Q: What does hybrid DFT (HSE06) give for a V_Sb^0 center (site 1 of 6) in monoclinic GaInSb2 (space group Pm, no. 6) (24-atom cell, from the pure elements)?
A: The ΔE_f is 2.70 eV.